First-principles data

| crystal | space group | case | functional | result |
|---|---|---|---|---|
| orthorhombic ZnCdBeSe3 | Imm2 | -2.4% uniaxial strain along [010] | HSE06 hybrid DFT | distance from beryllium to the furthest atom in its first coordination sphere 2.295 Å; mean lateral strain ε_lat 0.641 % |
| monoclinic BeAs2 | C2/c | at 4 GPa | HSE06 hybrid DFT | distance from beryllium to the furthest atom in its first coordination sphere 2.225 Å; ΔV/V -4.513 % |
| Li2BeSiTe4 | P1 | +4.5% biaxial strain in the (001) plane | DFT (PBEsol) | distance from beryllium to the furthest atom in its first coordination sphere 2.451 Å; out-of-plane strain ε⊥ for the (001) orientation -3.437 % |
| monoclinic Be2F3I | Cm | +0.5% uniaxial strain along [010] | HSE06+D3 | distance from beryllium to the furthest atom in its first coordination sphere 1.569 Å; mean lateral strain ε_lat -0.115 % |
| monoclinic ZnSn2BeTe4 | C2/m | -1% biaxial strain in the (001) plane | DFT (PBEsol) | distance from beryllium to the furthest atom in its first coordination sphere 2.723 Å; out-of-plane strain ε⊥ for the (001) orientation 0.912 % |